Simulation summary

formula & symmetry & case & theory & remark & result \\
\hline
gaseous SbOCl & - & name: chlorooxoantimony & CCSD(T)//ωB97X-D3(BJ) & not checked against measurements & vertical IE 10.45 eV; adiabatic ionization energy (AIE) 10.11 eV; EA_v 1.58 eV; adiabatic EA 1.86 eV; vertical detachment energy (VDE) of the anion 1.93 eV \\
adlayer of tmeda on Al/Co-terminated CoAl(110) & - & 1.6 nm² cell, tmeda: tetramethylethylenediamine & RPBE//rev-vdW-DF2 & not checked against measurements; at best metastable in rev-vdW-DF2 & average adsorption energy per adsorbate at a coverage of 2.5 nm⁻² (negative if bound) 0.73 eV \\
COOH* → CO₂* + H* on Al/Sc-terminated Al₃Sc(111) & - & - & optB88-vdW//rev-vdW-DF2 & the same calculation in rev-vdW-DF2 missed its lab check & E_TS − E_IS, with the adsorbed reactant as initial state 0.74 eV \\
one Y atom on free-standing graphene with a four-atom hole (one C and its three neighbours) whose 6 rim atoms each carry one H & - & - & r2SCAN+rVV10 & not checked against measurements; leaving the opening costs more & penetration barrier through the sheet from the landing site 0.45 eV \\
heavily doped InGaZnO₄ (R3m) in which 3.1×10²¹ hafnium atoms per cm³ replace 25% of the gallium atoms & - & crystal with Ga and Zn in separate layers, periodic array of neutral dopants, at the undoped r2SCAN lattice, no spin-orbit coupling & r²SCAN & the same calculation in HSE06 missed its lab check & optical bandgap increase with E_F raised rigidly in the undoped host bands to give the same electron count 1.984 eV; Drude effective mass of the dopant-free host with as many conduction electrons, modelled with rigid bands 0.659 mₑ; unscreened ħω_p (undoped host, rigid bands, same electron concentration) 2.53 eV \\
LaPt & Cmcm & r2SCAN structure, axes a < c < b & LAK & - & Sharvin conductance per unit area through the (001) plane 0.793 ×10¹⁵ S/m²; Sharvin conductance per unit area through the (100) plane 0.631 ×10¹⁵ S/m²; Sharvin conductance per unit area through the (010) plane 0.548 ×10¹⁵ S/m²; Sharvin conductance per unit area through the (110) plane 0.640 ×10¹⁵ S/m²; Sharvin conductance per unit area through the (101) plane 0.746 ×10¹⁵ S/m²; Sharvin conductance per unit area through the (011) plane 0.759 ×10¹⁵ S/m² \\
reaction of NH₃ with Si(OH)₂F–OSi(OH)₃ (model compound for SiO₂) that cleaves the Si–O linkage in aqueous solution & - & 3 further explicit waters, etchant at 1 mol/L, associative path & LC-ωPBE-D3(BJ)/SMD//B3LYP-D4 & this method missed its lab check & ΔG‡ at 25 °C (maximum rise in G from the reactants or any prior minimum) 82.7 kJ mol⁻¹; log10 of the reaction rate per bond in 1/s from the Eyring equation at 25 °C with 1 M etchant -1.7 \\
gas-phase reaction GeMe3(StBu) → GeMe3 + StBu & - & - & CCSD(T)//PBE0-D3(BJ) & not checked against measurements & bond strength as the dissociation enthalpy at T = 298 K 332.1 kJ mol⁻¹ \\
4H-SiC & P6₃mc, No. 186 & Ga_Si center, 4H polytype, charge 0, spin 1/2, on the hexagonal site of Si, about C1 symmetry, nucleus: C with 3 Si at 1.85 to 1.87 Å and 1 Ga at 2.06 Å, with the most spin & PBEsol on HSE06 geometries & - & ¹³C isotropic hyperfine parameter a_iso 7.54 MHz; b(¹³C) (where A∥ = a + 2b) 11.3 MHz; site spin magnetisation (Voronoi-cell integration) 0.114 electrons \\
reversible dissociation of C₆H₈O₇(aq) to C₆H₇O₇⁻(aq) and H⁺(aq) & - & ligand, in any protonation state: citrate & ωB97M-V/SMD//B3LYP-D4 with 12 explicit outer waters & the method's mean absolute error on like measurements is 1.1 log units & pK_a at 25 °C 2.7; standard reaction free energy ΔG° at 25 °C 15.5 kJ mol⁻¹ \\
S substituting for Al at the Σ5 (310)[001] symmetric tilt grain boundary in NiAl with the CsCl structure & - & one solute atom per 0.78 nm² & r²SCAN & not checked against measurements & energy change on moving the solute from a substitutional site in bulk NiAl to the most stable segregation site -1.66 eV \\
anatase TiO₂ supercell of 16 formula units with 1 Mg and 2 Ta substituting for Ti & - & lowest arrangement found, stress-free, space group P-4m2 & PBEsol & not checked against measurements & ω_min of the optical phonons at Γ (48-atom cell, nonanalytic term excluded) 62 cm⁻¹; frequency of the hardest optical Γ mode in the 48-atom cell with no LO-TO correction 852 cm⁻¹ \\
gaseous FeCpH(CO) & - & name: carbonyl(cyclopentadienyl)hydridoiron & B2GP-PLYP-D3(BJ)//ωB97X-D3(BJ) & the singlet is spin-contaminated, so the true gap may differ much & singlet–triplet electronic energy gap (E_S − E_T) 0.46 eV \\
solid La(C13H23)3 (C13H23 has SMILES C=C(C=C([CH2-])C(C)(C)C)C(C)(C)C) & - & molecular crystal, space group P-1, 2 formula units per primitive cell & PBE0-D4//rev-vdW-DF2 & the same calculation in rev-vdW-DF2 missed its lab check on differences between like compounds & static sublimation energy without vibrational contributions 136.0 kJ mol⁻¹; estimated sublimation enthalpy ΔH_sub at 298 K (static ΔE_sub − 2RT) 131.0 kJ mol⁻¹; D4 London dispersion contribution to the sublimation energy (no vibrations) 167.6 kJ mol⁻¹ \\
amorphous oxide of In and Zn in the atomic ratio 1:3 & - & O atom (bonded to 4 Zn; 3.97 Å from the defect) at interstitial H (charge +1; as a hydroxyl; nearest metals Zn at 2.2 Å, Zn at 2.3 Å, In at 2.7 Å, In at 2.8 Å and Zn at 2.9 Å) & r²SCAN & not checked against measurements; a learned potential made the glass; without the cell's charged background, about 0.2 eV higher per unit of positive charge; with the core hole its sign may differ & initial-state O 1s core-level binding energy shift relative to the O average in the defect-free film 0.47 eV; O 1s binding energy shift in the initial-state approximation, relative to the same atom without the defect 0.16 eV \\
polar orthorhombic (Pca21) HfO2 with Ti on 12.5% of the cation sites & - & (001) film at -2% biaxial strain, one quasi-random Hf28Ti4O64 cell & r2SCAN+rVV10 & - & mean Bader charge on Ti atoms 2.36 e; mean Bader charge on Hf atoms 2.72 e; mean Bader charge on O atoms -1.34 e \\